crystal; symmetry; system; method; result
Hf2ZrTaN4; P3m1; -; PBEsol; "frequency of the lowest Γ-point optical mode (negative values denote imaginary frequencies) 87.33 cm-1; phonon-induced electrical resistivity parallel to the basal plane at 300 K 73.80 μΩ-cm; phonon-limited resistivity along the c axis at 300 K 11.52 μΩ-cm; EPC constant λ 0.443; average distance an electron travels between collisions at 300 K 6.012 nm"
rhombohedral Al7P5Sb2; R3m; -; r2SCAN; frequency of the lowest Γ-point optical mode (negative values denote imaginary frequencies) 39.08 cm-1
orthorhombic Sr6Cu2AuBi3; Immm; -; HSE06; frequency of the lowest Γ-point optical mode (negative values denote imaginary frequencies) 34.05 cm-1
tetragonal Ta3Cu; P4/mmm; -; SOGGA; frequency of the lowest Γ-point optical mode (negative values denote imaginary frequencies) 114.0 cm-1
monoclinic ordered HgBr1.5I0.5; Cm; at a pressure of 2 GPa; r²SCAN+D3(BJ); frequency of the lowest Γ-point optical mode (negative values denote imaginary frequencies) 18.21 cm-1
tetragonal In2Ga5P7; I-4m2; -; PBEsol; frequency of the lowest Γ-point optical mode (negative values denote imaginary frequencies) 50.72 cm-1
orthorhombic In4GaP4As; Imm2; -; PET-OMat-S (machine-learned potential); frequency of the lowest Γ-point optical mode (negative values denote imaginary frequencies) 48.55 cm-1
4H-silver; -; -1% (0001) biaxial strain; EAM (force field); frequency of the lowest Γ-point optical mode (negative values denote imaginary frequencies) 53.61 cm-1